DFT results

Task: estimate the r2SCAN+U result for Sr2Cu2CoAlO7 (Ima2).
Answer: field gradient Vzz (Sr) -8.78 ×10²¹ V/m², field gradient's asymmetry (Sr) 0.61, quadrupole coupling size (Sr) 64.7 MHz, highest NQR line (Sr) 10.5 MHz, field gradient Vzz (Cu) -9.15 ×10²¹ V/m² and field gradient's asymmetry (Cu) 0.04